* rutile SnO₂ (No. 136), defect pair of a substitutional nitrogen impurity at the oxygen site and a substitutional indium impurity at the tin site, charge +3, spin 1/2, about C1 symmetry, nucleus: Sn with 6 O at 2.01 to 2.16 Å, 3.18 Å from the atom with the most spin: PBEsol on HSE06 geometries (remark: the isotropic part lacks core polarization) isotropic ¹¹⁹Sn hyperfine coupling constant A_iso 25.5 MHz, axial component b of the tin-119 hyperfine tensor (A∥ = A_iso + 2b) -1.88 MHz